Compound & Symmetry & System & Functional & Remark & Result \\
\hline
zircon-type ZrSiO$_{4}$ & - & (110) surface, 4.6 Å thick & LDA & - & average nearest-neighbor distance 1.722 Å; slab thickness between the outermost nuclei 4.194 Å; shortest interatomic distance 1.637 Å \\
KCuMnS2 & I-4m2 & (100) surface, 7.8 Å film & PBEsol & - & average nearest-neighbor distance 2.480 Å; slab thickness between the outermost nuclei 9.150 Å; shortest interatomic distance 2.211 Å \\
InAlSe$_{3}$ & No. 161 & (11-20) surface, 10.0 Å thick & PBEsol & - & average nearest-neighbor distance 2.486 Å; slab thickness between the outermost nuclei 9.822 Å; shortest interatomic distance 2.400 Å \\
PbNiI$_{4}$ & No. 12 & atomically thin sheet, layer count 1 & rev-vdW-DF2 & - & average nearest-neighbor distance 2.863 Å; vertical distance between the top and bottom atoms 3.531 Å; cell parameter a 4.147 Å; b lattice parameter 7.716 Å \\
TiNbSi$_{4}$ & No. 22 & (110) surface, 8.3 Å thick & PBEsol & - & average nearest-neighbor distance 2.497 Å; slab thickness between the outermost nuclei 7.487 Å; shortest interatomic distance 2.438 Å \\
AgAl & R-3m & (11-20) surface, 4.4 Å film & PBE & - & average nearest-neighbor distance 2.802 Å; slab thickness between the outermost nuclei 2.981 Å; shortest interatomic distance 2.794 Å \\
Na$_{3}$YCl$_{6}$ & No. 148 & (11-20) surface, 10.5 Å thick & PBEsol & - & average nearest-neighbor distance 2.615 Å; slab thickness between the outermost nuclei 9.696 Å; shortest interatomic distance 2.513 Å \\
MoPt2-type VPt2 & Immm & (010) surface, 9.6 Å film & PBE & - & average nearest-neighbor distance 2.655 Å; slab thickness between the outermost nuclei 7.667 Å; shortest interatomic distance 2.605 Å \\
B20 NiSi & - & (001) surface, 4.5 Å thick & r2SCAN & - & average nearest-neighbor distance 2.271 Å; slab thickness between the outermost nuclei 2.819 Å; shortest interatomic distance 2.253 Å \\
Fe & No. 225 & (111) surface, 11.8 Å thick & PBEsol & doubtful & average nearest-neighbor distance 2.362 Å; slab thickness between the outermost nuclei 9.703 Å; shortest interatomic distance 2.340 Å \\
InBi & - & film, in (100) orientation,, thickness ~10 Å, P replacing the outermost Bi atoms & PBE & - & average nearest-neighbor distance 2.753 Å; vertical distance between the top and bottom atoms 7.000 Å; nearest-neighbour distance from a substitution site to the rest of the slab 2.625 Å \\
AlVC$_{2}$ & No. 156 & (11-20) surface, 6.8 Å thick & PBE & - & average nearest-neighbor distance 1.886 Å; slab thickness between the outermost nuclei 5.420 Å; shortest interatomic distance 1.772 Å \\
RuNiGe$_{4}$ & No. 166 & (11-20) surface, 6.1 Å thick & PBEsol & - & average nearest-neighbor distance 2.437 Å; slab thickness between the outermost nuclei 4.086 Å; shortest interatomic distance 2.391 Å \\
ordered Hf$_{0.5}$Zr$_{0.5}$O$_{2}$ & No. 11 & (010) surface, 7.2 Å thick & PBE & - & average nearest-neighbor distance 2.021 Å; slab thickness between the outermost nuclei 5.693 Å; shortest interatomic distance 2.004 Å \\
InSbTe3 & R3m & sheet, 2 layers & PBE+D3(BJ) & - & average nearest-neighbor distance 2.980 Å; vertical distance between the top and bottom atoms 16.92 Å; average interlayer spacing 9.814 Å \\
Nb$_{2}$Cr$_{2}$CN & No. 11 & (010) surface, 4.6 Å thick & PBEsol & doubtful & average nearest-neighbor distance 2.000 Å; slab thickness between the outermost nuclei 3.215 Å; shortest interatomic distance 1.921 Å \\
K$_{5}$Ca$_{2}$Bi$_{3}$ & No. 139 & (100) surface, 8.5 Å thick & PBE & - & average nearest-neighbor distance 3.446 Å; slab thickness between the outermost nuclei 6.814 Å; shortest interatomic distance 3.158 Å \\
η-AuSn$_{4}$ & No. 68 & (001) surface, 6.5 Å thick & r2SCAN & - & average nearest-neighbor distance 2.703 Å; slab thickness between the outermost nuclei 4.754 Å; shortest interatomic distance 2.700 Å \\
TaVO$_{5}$ & No. 11 & (010) surface, 3.7 Å thick & r2SCAN & - & average nearest-neighbor distance 1.761 Å; slab thickness between the outermost nuclei 2.210 Å; shortest interatomic distance 1.626 Å \\
Sb2SeTe2 & Pm & sheet, 1 layer & PBE+D3(BJ) & - & average nearest-neighbor distance 2.930 Å; vertical distance between the top and bottom atoms 7.340 Å; cell parameter a 4.161 Å; b lattice parameter 7.202 Å \\
AgBi$_{2}$S$_{3}$Br & No. 11 & (010) surface, 4.0 Å thick & PBEsol & - & average nearest-neighbor distance 2.493 Å; slab thickness between the outermost nuclei 3.206 Å; shortest interatomic distance 2.382 Å \\
AlB2-type CaGa$_{2}$ & - & (11-20) surface, 4.3 Å thick & PBE & - & average nearest-neighbor distance 2.762 Å; slab thickness between the outermost nuclei 2.218 Å; shortest interatomic distance 2.532 Å \\
Ni3Sb & Pmmn & (100) surface, 6.4 Å film & PBE & - & average nearest-neighbor distance 2.572 Å; slab thickness between the outermost nuclei 4.532 Å; shortest interatomic distance 2.546 Å \\
SrBi$_{2}$O$_{4}$ & No. 12 & atomically thin sheet, layer count 1 & PBE+D3(BJ) & - & average nearest-neighbor distance 2.149 Å; vertical distance between the top and bottom atoms 6.788 Å; cell parameter a 4.357 Å; b lattice parameter 6.036 Å \\